Calculated properties

Q: What does r2SCAN+rVV10 give for RbAg<sub>3</sub>ZrS<sub>4</sub> [P-43m]?
A: The quadrupole coupling size (S) is 10.8 MHz and the highest NQR line (S) is 5.38 MHz.

Task: estimate the r2SCAN result for Pd<sub>3</sub>CuAg<sub>2</sub> [P-3m1].
Answer: volume 15 Å³/atom